Simulation summary

When the initial uptake of tetrakis(ethylmethylamido)hafnium with no inhibitor on clean Cu(111) vs. amorphous Al₂O₃ with 7.2 OH/nm² (precursor supplied at 10 Pa) is calculated with transition-state theory on optB88-vdW//r2SCAN+rVV10 (no better than guessing on published processes) (remark: r2SCAN+rVV10 missed its lab check on sticking probabilities; first steps on ideal surfaces, not a film's selectivity; one patch of a glass that a learned potential made; the slab has a lower form; this approach missed its lab check on selectivity; uptake on Al2O3 may be too high; uptake on Cu(111) may be too high), the log10 of the ratio of the uptake rate on Cu(111) to that on Al₂O₃ at 150 °C is 0.0, the log10 of the ratio of the uptake rate on Cu(111) to that on Al₂O₃ at 250 °C is 0.0 and the log10 of the ratio of the uptake rate on Cu(111) to that on Al₂O₃ at 350 °C is -0.3.